formula; symmetry; functional; result
Au6InO8Cl; Fm-3m; r2SCAN; "⟨q_Bader⟩(Au) 1.00 e; ⟨q_Bader⟩(In) 1.93 e; ⟨q_Bader⟩(O) -0.90 e; ⟨q_Bader⟩(Cl) -0.70 e"
Ti2NbPt; Ama2; r2SCAN; "⟨q_Bader⟩(Ti) 1.09 e; ⟨q_Bader⟩(Nb) 0.36 e; ⟨q_Bader⟩(Pt) -2.55 e"
dhcp cobalt; -; r2SCAN; ⟨q_Bader⟩(Co) 0.00 e
Sr3CoO5; I4/mcm; r2SCAN+U; "⟨q_Bader⟩(Sr) 1.60 e; ⟨q_Bader⟩(Co) 1.65 e; ⟨q_Bader⟩(O) -1.29 e"
HgNpCl3; P-1; r2SCAN+rVV10; "⟨q_Bader⟩(Hg) 0.04 e; ⟨q_Bader⟩(Np) 2.06 e; ⟨q_Bader⟩(Cl) -0.70 e"
CaAu4Cd2; I4/mmm; r2SCAN; "⟨q_Bader⟩(Ca) 1.49 e; ⟨q_Bader⟩(Au) -0.62 e; ⟨q_Bader⟩(Cd) 0.50 e"
BiCuHfS4; Imma; r2SCAN; "⟨q_Bader⟩(Bi) 1.37 e; ⟨q_Bader⟩(Cu) 0.61 e; ⟨q_Bader⟩(Hf) 2.22 e; ⟨q_Bader⟩(S) -1.05 e"
Sr2RhIrN2; Pmmm; r2SCAN; "⟨q_Bader⟩(Sr) 1.46 e; ⟨q_Bader⟩(Rh) -0.14 e; ⟨q_Bader⟩(Ir) -0.17 e; ⟨q_Bader⟩(N) -1.30 e"
ScAu2Sn; Cmcm; r2SCAN; "⟨q_Bader⟩(Sc) 1.68 e; ⟨q_Bader⟩(Au) -1.06 e; ⟨q_Bader⟩(Sn) 0.44 e"
SrTi(AsO4)2; C2/m; r2SCAN; "⟨q_Bader⟩(Sr) 1.72 e; ⟨q_Bader⟩(Ti) 2.43 e; ⟨q_Bader⟩(As) 2.86 e; ⟨q_Bader⟩(O) -1.23 e"
YCmO4; R-3m; r2SCAN; "⟨q_Bader⟩(Y) 2.28 e; average Bader charge of Cm 2.40 e; ⟨q_Bader⟩(O) -1.17 e"
C10H14ClN3O2; Cc; r2SCAN+rVV10; "⟨q_Bader⟩(C) 0.30 e; ⟨q_Bader⟩(H) 0.31 e; ⟨q_Bader⟩(O) -1.26 e; ⟨q_Bader⟩(N) -1.36 e; ⟨q_Bader⟩(Cl) -0.77 e"